First-principles data

formula & theory & remark & result \\
\hline
a-Si$_{0.186}$C$_{0.733}$N$_{0.081}$:H (14 at.% H, 2.438 g/cm3) & r²SCAN+rVV10 & a learned potential made the glass & Young's modulus 224.431 GPa; mean coordination 3.379; mean bond length 1.619 Å; formation energy 0.218 eV/atom; pressure 3.099 GPa \\
a-Si$_{0.296}$C$_{0.568}$N$_{0.136}$:H (19 at.% H, 2.777 g/cm3) & r²SCAN+rVV10 & a learned potential made the glass & Young's modulus 272.313 GPa; mean coordination 3.662; mean bond length 1.720 Å; formation energy 0.053 eV/atom; pressure 9.581 GPa \\
a-Si$_{0.28}$C$_{0.72}$:H (25 at.% H, 2.129 g/cm3) & r²SCAN+rVV10 & a learned potential made the glass & Young's modulus 149.285 GPa; mean bond length 1.755 Å; formation energy 0.280 eV/atom; pressure 0.995 GPa \\
a-Si$_{0.694}$C$_{0.306}$:H (38 at.% H, 2.251 g/cm3) & r²SCAN+rVV10 & a learned potential made the glass & Young's modulus 98.265 GPa; mean bond length 2.117 Å; formation energy 0.131 eV/atom; pressure 6.243 GPa \\
amorphous Si56H44 at 2.072 g/cm³ & r²SCAN+rVV10 & a learned potential made the glass & Young's modulus 78.214 GPa; mean coordination 4.004; mean bond length 2.316 Å; formation energy 0.202 eV/atom; pressure 5.637 GPa \\
a-Si$_{0.757}$C$_{0.176}$N$_{0.068}$:H (26 at.% H, 1.908 g/cm3) & r²SCAN+rVV10 & a learned potential made the glass & Young's modulus 75.079 GPa; mean bond length 2.176 Å; formation energy 0.099 eV/atom; pressure -2.223 GPa \\
a-Si$_{0.739}$N$_{0.261}$:H (31 at.% H, 1.898 g/cm3) & r²SCAN+rVV10 & a learned potential made the glass & Young's modulus 65.484 GPa; mean bond length 2.103 Å; formation energy -0.200 eV/atom; pressure -1.390 GPa \\
a-SiBN (atomic ratio Si:B:N = 32:45:23, 2.459 g/cm3) & r²SCAN+rVV10 & a learned potential made the glass & Young's modulus 188.639 GPa; mean coordination 4.133; mean bond length 1.857 Å; formation energy -0.222 eV/atom; pressure -0.162 GPa \\
a-Si$_{0.711}$C$_{0.211}$N$_{0.078}$:H (10 at.% H, 2.044 g/cm3) & r²SCAN+rVV10 & a learned potential made the glass & Young's modulus 94.816 GPa; mean bond length 2.106 Å; formation energy 0.141 eV/atom; pressure -4.697 GPa \\
a-SiCN (atomic ratio Si:C:N = 52:40:8, 2.439 g/cm3) & r²SCAN+rVV10 & a learned potential made the glass & Young's modulus 198.319 GPa; mean bond length 1.942 Å; formation energy 0.115 eV/atom; pressure -10.581 GPa \\
a-C:H (48 at.% H, 1.716 g/cm3) & r²SCAN+rVV10 & a learned potential made the glass & Young's modulus 92.004 GPa; mean coordination 3.442; mean bond length 1.473 Å; formation energy 0.073 eV/atom; pressure 6.841 GPa \\
a-SiCN (atomic ratio Si:C:N = 69:13:18, 2.655 g/cm3) & r²SCAN+rVV10 & a learned potential made the glass & Young's modulus 172.023 GPa; mean bond length 2.066 Å; formation energy -0.121 eV/atom; pressure -1.645 GPa \\
a-SiC (atomic ratio Si:C = 38:62, 2.324 g/cm3) & r²SCAN+rVV10 & a learned potential made the glass & Young's modulus 187.683 GPa; mean bond length 1.830 Å; formation energy 0.461 eV/atom; pressure -5.817 GPa \\